Computed values

| formula | system | method | remark | result |
|---|---|---|---|---|
| (101̄0) surface of β-Si₃N₄ with NH₂ and NH coverages of 4.5 and 4.5 nm⁻² | Cl atom (bonded to Si; one of 4 alike) of intact adsorbed SiCl4, surface concentration Γ = 0.76 nm⁻² | r2SCAN+rVV10 | - | bond length Cl-Si 2.17 Å; height above the adsorbate-free surface's top heavy atom 2.7 Å |
| Si(111), with one Cl on each top Si atom | surface Cl atom (bonded to Si of the adsorbate; 3.0 Å above the adsorbate-free surface's top heavy atom) beside reacted Si2H6 (split into SiH3 (on Si) and ClH3Si (with Cl from the slab, with no bond to the surface)), coverage 0.87 per nm² | r2SCAN+rVV10 | other products may be lower | bond length Cl-Si (to the adsorbate) 2.06 Å |
| bare a-Al₂O₃ | Cl atom (bonded to Si, and to Al of the surface) of intact adsorbed SiH2Cl2, surface concentration Γ = 0.90 nm⁻² | r2SCAN+rVV10 | one small patch, and a learned potential made the glass; at best metastable, as a reacted form is lower | bond length Cl-Si 2.11 Å; bond length Cl-Al (to the surface) 2.48 Å; height above the adsorbate-free surface's top heavy atom 1.8 Å |